r²SCAN predicts that a self-trapped electron in CaZn3O4 [Cm] (remark: no self-trapped carrier was found) has a polaron stabilization energy of 0.00 eV.
r²SCAN predicts that the (01-12) surface plane of HfNi3 [R-3m] (HfNi termination above 2 Ni) has an E_vac − E_F of 4.40 eV.
r²SCAN predicts that the (001) surface plane of ordered Sr2Mg0.5Zn0.5 [P4/mmm] (Sr termination above Zn and, on the other side, Sr termination above Mg) has a surface energy averaged over both terminations of 0.36 J/m² and an azimuthally averaged mean surface stress (tensile > 0) of 0.2 N/m.
r²SCAN gives a dilute As solute in Ti8GeSi7 [P-1] (remark: it replaces Ge) a solution energy at the solubility limit of 0.66 eV and a volume difference relative to the pure host of -0.4 Å³ per solute atom.
r²SCAN predicts that the (001) surface plane of Ni2FeSe4 [C2/m] (a half-occupied layer of Ni termination above Se) has an E_vac − E_F of 5.44 eV.
HSE06 predicts that migration of the Ge interstitial in bixbyite In2O3 (+2 charge state) (remark: this method missed its lab check) has a 3D migration barrier of 0.89 eV.
PBE0 predicts that a vacancy on the O sublattice neighboring a substitutional Mg impurity at the Zn site (V_O–Mg_Zn) in InGaZnO4 [P2/m] (modeled as an ordered alloy) has a (+2/0) charge transition level above the VBM of 2.93 eV.
PBE0 predicts that a substitutional Si impurity at the Zr site neighboring a substitutional Sc impurity at the Zr site (Si_Zr–Sc_Zr) in monoclinic ZrO2 (remark: some electrons of Sc_Zr–Si_Zr(-2) may be the host's own; some electrons of Sc_Zr–Si_Zr(-3) may be the host's own) has a (−2/−3) charge transition level above the VBM of 5.50 eV.
r²SCAN with HSE06 band edges gives a substitutional Si impurity at the As site (Si_As) in FeAs4 [C222_1] (direct coordinates 0.22 0.48 0.7, Wyckoff symbol 8c) an acceptor ionization energy (0/−1) of 0.02 eV and a (0/−1) charge transition level below the CBM of 1.48 eV.
r²SCAN predicts that a neutral vacancy on the Y sublattice (V_Y) in orthorhombic YAlO3 (yttrium-rich environment) has an unrelaxed defect formation energy of 15.21 eV and a net moment change of 3 μB.
HSE06 gives a substitutional Ga impurity at the Sn site (Ga_Sn) in cubic SnO2 [Pa-3] a (+2/+1) charge transition level above the VBM of 0.61 eV, a (+2/+1) charge transition level below the CBM of 1.96 eV, a (+1/−1) charge transition level above the VBM of 1.06 eV and a (+1/−1) charge transition level below the CBM of 1.50 eV.
r²SCAN+rVV10 with HSE06 band edges predicts that C on O's site in Pb(OH)Cl [C2/m] (in the growth that favours it most) has a formation energy with the Fermi level at midgap of 5.47 eV.
HSE06 gives the (31-1) surface plane of Ca2V3O8 [C2/m] (2 O termination above VO, from the bulk band edges) an ionisation energy of 6.15 eV.
r²SCAN+rVV10 predicts that Sr2IrCu [R3m] has a nearest-neighbour bond length d(Ir–Cu) of 2.45 angstrom, a nearest-neighbour bond length d(Sr–Cu) of 3.13 angstrom and a nearest-neighbour bond length d(Sr–Ir) of 3.13 angstrom.
r²SCAN with HSE06 band edges gives F on S's site in Na2Cu4S3 [C2/m] (site 4i at 0.34 0 0.89, in the growth that favours it most) a formation energy E_f of the defect with charge -1 for a Fermi level at the top of the valence band of 2.25 eV.
r²SCAN gives migration of the Zr interstitial in monoclinic HfO2 (+2 charge state) (remark: this method missed its lab check) a migration barrier along [1 0 1] of 2.36 eV.